hybrid DFT (HSE06) gives Hf2Co4Si3Ge (space group Amm2, #38) a volume of 13.2 Å3/atom.

SevenNet-0 (machine-learned potential) gives TiTa2Nb6 (space group P-31m) a volume of 18.2 Å3/atom.

SevenNet-l3i5 (machine-learned potential) gives Ni4Ir (space group Immm, #71) a volume of 11.6 Å3/atom.

LDA+SOC predicts that ZnNi4U (space group F-43m, #216) has a volume of 12.5 Å3/atom.